MACE-MPA-0 (machine-learned potential) predicts that La4MnFe3Si4 (P-4m2) (+3% biaxial strain in the (110) plane) has an energy relative to the unstrained structure of 11.56 meV/atom and an average in-plane stress (σxx + σyy)/2 (tensile > 0) of 2.863 GPa. RPBE gives B1 PbSe ([110] axis strained uniaxially by +1.6%) an energy relative to the unstrained structure of 1.177 meV/atom and a stress along the uniaxial loading direction (positive for tension) of 0.826 GPa. PET-OMAD-S+D3(BJ) (machine-learned potential) gives quartz (SiO2) (P3_221, #154) ((0001) in-plane biaxial strain of +2.4%) an energy relative to the unstrained structure of 3.546 meV/atom and an average in-plane stress (σxx + σyy)/2 (tensile > 0) of 1.875 GPa. MACE-MPA-0+D3(BJ) (machine-learned potential) gives HgBr (I4/mmm, #139) ([100] axis strained uniaxially by -0.8%) an energy relative to the unstrained structure of 0.047 meV/atom and a stress along the uniaxial loading direction (positive for tension) of -0.060 GPa. PET-OMAD-S (machine-learned potential) gives NaLiS2 (P6_3/mmc, #194) ([1-100] axis strained uniaxially by -1.6%) an energy relative to the unstrained structure of 0.668 meV/atom and a stress along the uniaxial loading direction (positive for tension) of -0.702 GPa. PBEsol predicts that a two-dimensional (2D) nanosheet of Pt3TeS2Se3 (-2% equibiaxial in-plane strain) has an energy relative to the unstrained structure of 9.810 meV/atom and a mean in-plane 2D stress (positive = tensile) of -2.025 N/m. PET-OMat-S+D3(BJ) (machine-learned potential) predicts that Ga5Al3As2Sb6 (Pm) (+2.4% uniaxial strain along [010]) has an energy relative to the unstrained structure of 3.665 meV/atom and a stress along the uniaxial loading direction (positive for tension) of 1.761 GPa. PBEsol gives PtNiSi2 (Pmc2_1, #26) ((001) in-plane biaxial strain of -2.25%) (remark: doubtful: it includes the strain energy of another functional's geometry) an energy relative to the unstrained structure of 1.336 meV/atom. PBE predicts that a sheet of BN (+0.8% biaxial strain in its plane) has an energy relative to the unstrained structure of 3.714 meV/atom and a mean in-plane 2D stress (positive = tensile) of 2.692 N/m. RPBE predicts that a sheet of SnPtS2Se2 (+1.2% biaxial strain in its plane) (remark: doubtful: it includes the strain energy of another functional's geometry) has an energy relative to the unstrained structure of -1.405 meV/atom. PET-OMAD-S (machine-learned potential) gives Mo3Sb7 (Im-3m, #229) (+1.5% [111] uniaxial strain, lateral dimensions fixed) an energy relative to the unstrained structure of 3.036 meV/atom and a stress along the uniaxial loading direction (positive for tension) of 2.944 GPa. MACE-MPA-0+D3(BJ) (machine-learned potential) predicts that Si2CN4 (Aea2, #41) ((001) in-plane biaxial strain of -1.2%) has an energy relative to the unstrained structure of 4.932 meV/atom and an average in-plane stress (σxx + σyy)/2 (tensile > 0) of -4.837 GPa.